{"formula": "[RhCl(CO)2]2 + CH3OH thermal ALD of Rh on an Rh(211) substrate", "case": "doses: 10 Pa for 2 s then 100 Pa for 10 s, with 5 s purges", "xc": "a mean-field microkinetic model on r²SCAN+rVV10//rev-vdW-DF2 (worse than guessing on published processes)", "remark": "this model missed its lab check; every site acts as a step edge in the model; the model has no sink for the precursor's carbon, so any that stays limits growth; the slab's lower magnetic state isn't used; unlimited, CVD-like growth from an endless supply of gas; growth may be false, as it's under a layer whose volatility is assumed", "net Rh deposition per ALD cycle at 300 °C [atoms/nm²]": 10}